Computed values

Al2GaInSb4 in Amm2, no. 38 by PBE+D3 (remark: doubtful: it includes the strain energy of another functional's geometry) -> formation enthalpy -0.13 eV/atom